DFT results

Compound	Symmetry	Case	Theory	Result	measured
Ga3AuAs2Te2	P-4m2	-	r²SCAN	density 6.39 g/cm³; energy above competing phases 51 meV/atom; cohesive energy 3.10 eV/atom; states at Fermi level 0.00 per eV per atom	-
GaSeI	Pca2_1	-	r2SCAN+rVV10	density 4.78 g/cm³; energy above competing phases -17 meV/atom; cohesive energy 3.04 eV/atom	GaSeI (phase not stated): density 4.23 g/cm³
Ag2MgSn2Cl8	C2/m	-	r2SCAN+rVV10	density 3.82 g/cm³; energy above competing phases 55 meV/atom; cohesive energy 3.20 eV/atom	-
Mo2Nb3Ge3C	P6_3/mcm	-	r²SCAN	density 8.80 g/cm³; energy above competing phases -4 meV/atom; cohesive energy 5.98 eV/atom; states at Fermi level 0.58 per eV per atom	-
GaMgLuCaLi2N4	P2_1/m	-	r²SCAN	density 5.42 g/cm³; energy above competing phases 40 meV/atom; cohesive energy 4.37 eV/atom	-
Co20KAs6	P-3m1	-	r²SCAN	density 7.65 g/cm³; energy above competing phases 92 meV/atom; cohesive energy 4.21 eV/atom; states at Fermi level 0.72 per eV per atom	-
Hf4CaO9	P1	spin-paired calculation	r²SCAN	density 8.95 g/cm³; cohesive energy 7.53 eV/atom	-
SnO2	Pnma	-	r²SCAN	density 6.34 g/cm³; energy above competing phases 100 meV/atom; cohesive energy 4.75 eV/atom	SnO2 (P42/mnm): cohesive energy 1381.1 kJ/mol, or 4.7714 eV per atom (standard enthalpy of atomisation at 298 K); SnO2 (tetragonal, P42/mnm): density 7 g/cm³
Ti11Ta9Ge6C16Sb2	R-3m	-	GGA-PBEsol	density 9.07 g/cm³; energy above competing phases 47 meV/atom; states at Fermi level 0.30 per eV per atom	-
Al3Zr5C	P6_3/mcm	-	r²SCAN	density 5.41 g/cm³; energy above competing phases 61 meV/atom; cohesive energy 5.77 eV/atom; states at Fermi level 0.67 per eV per atom	-
Zr7Ba2O16	P6_3/m	-	r²SCAN	density 5.89 g/cm³; energy above competing phases 71 meV/atom; cohesive energy 7.17 eV/atom	-
VAu3Te4	P-43m	-	r2SCAN+rVV10	density 8.12 g/cm³; energy above competing phases 104 meV/atom; cohesive energy 3.44 eV/atom	-